Simulation summary

We ran PBEsol on HSE06 geometries on a nearest-neighbor Vac_As–Zn_Ga pair in zinc-blende GaAs (F-43m) (charge +1, spin 1/2, about Cs symmetry, nucleus: As with 4 Ga at 2.45 to 2.47 Å, 2.46 Å from the atom with the most spin, mean of 2 alike) (remark: this charge is never the stable one) and found that its CQ(⁷⁵As) is 30.9 MHz and its N↑ − N↓ in the atom's Voronoi cell is 0.036 electrons.